Calculated properties

Calculations on Sr<sub>2</sub>InVO<sub>6</sub> in Fm-3m, cubic (on the lattice of Sr2InTaO6) with r2SCAN (remark: doubtful) yield a hole effective mass (harmonic mean over directions) of 1.310 m0.
Calculations on Li<sub>2</sub>HfWS<sub>6</sub> in R3, rhombohedral with PBE yield a hole effective mass (harmonic mean over directions) of 0.967 m0.
With PBE, we obtain for BaCaTi2O6 in P4mm (+2% uniaxial strain along [110], other dimensions held) (remark: doubtful) a hole effective mass (harmonic mean over directions) of 1.642 m0.
Calculations on lead-tin yellow type I (Pb<sub>2</sub>SnO<sub>4</sub>) in P4<sub>2</sub>/mbc, tetragonal (at 6 GPa) with PBE yield a hole effective mass (harmonic mean over directions) of 1.070 m0.
Calculations on α-cristobalite SiO<sub>2</sub> (+2.4% uniaxial strain along [100], other dimensions held) with PBEsol yield a hole effective mass (harmonic mean over directions) of 1.708 m0, a strain energy of 1.043 meV atom⁻¹ and a uniaxial stress (tension positive) of 1.235 GPa.
With WC, we obtain for wurtzite BeS in P6<sub>3</sub>mc, hexagonal a hole effective mass (harmonic mean over directions) of 0.580 m0.
Calculations on CSiO<sub>4</sub> in Imm2, orthorhombic with r2SCAN (remark: doubtful) yield a hole effective mass (harmonic mean over directions) of 1.530 m0.
With PBE, we obtain for BaCaZr<sub>2</sub>O<sub>6</sub> in P4/mmm, tetragonal (remark: doubtful) a hole effective mass (harmonic mean over directions) of 1.367 m0.